Simulation summary

With MACE-MPA-0 (machine-learned potential), we obtain for CaLaCd2Si2 in Imm2 (remark: doubtful: the cell and its end members may not have kept one structure) an E_mix (ref. LaCdSi and CaCdSi, both P63/mmc) of 4.329 meV/atom.

With PBEsol, we obtain for Cd₄LaCa₃Si₄ in C2/m, no. 12 (remark: doubtful: the cell and its end members may not have kept one structure) an E_mix (ref. LaCdSi and CaCdSi, both P63/mmc) of 2.729 meV/atom.